Simulation summary

B2 YAu; DFT-PBEsol; C44 37.77 GPa; Poisson's ratio (Hill) 0.335; longitudinal wave velocity of the polycrystalline aggregate 3.670 km/s; aggregate shear-wave velocity VS 1.829 km/s; Debye temperature from elastic wave velocities 216.9 K
Mo2Al in I4/mmm; PET-OMat-S (machine-learned potential); C44 76.22 GPa; Poisson's ratio (Hill) 0.316; longitudinal wave velocity of the polycrystalline aggregate 5.995 km/s; aggregate shear-wave velocity VS 3.112 km/s; Debye temperature from elastic wave velocities 415.1 K